An O atom (of a hydroxyl; neighbours Ga at 1.88 Å (which has 4 O), In at 2.18 Å (5 O); H at 0.988 Å; 0.99 Å from the defect) at interstitial H (charge +1; as a hydroxyl; nearest metals Ga at 2.3 Å, In at 2.8 Å, In at 2.9 Å, In at 3.2 Å and In at 3.3 Å) in InGaZnO₄ in a low-density amorphous state at 5.53 g/cm³ (broadening of 1 eV, energy axis shifted so the ZnO peak matches experiment) was studied in LAK with a full core hole on r²SCAN geometries (remark: not checked against measurements; a learned potential made the glass), where its peak cross-section of the O K-edge absorption (1st of 4 peaks) equals 0.89 Mb, its peak cross-section of the O K-edge absorption (2nd of 4 peaks) equals 1.20 Mb, its peak cross-section of the O K-edge absorption (3rd of 4 peaks) equals 1.16 Mb and its peak cross-section of the O K-edge absorption (4th of 4 peaks) equals 0.77 Mb.